Calculated properties

Cs2PdPt2Se4 in #69 by DFT (LDA) (remark: doubtful: it includes the strain energy of another functional's geometry) => mixing energy relative to Cs2Pt3Se4 and Cs2Pd3Se4 in the Fmmm structure -3.164 meV per atom